Simulation summary

Hf$_5$Pt$_3$ in P$\bar{4}$m2, +1% uniaxial strain along [001]
functional: DFT (PBEsol)
lowest ω$_{opt}$(Γ) (< 0 if imaginary): 65.60 1/cm

Zn$_2$HfO$_4$ in C2/m
functional: MACE-MPA-0 (machine-learned potential)
K$_0$: 123 GPa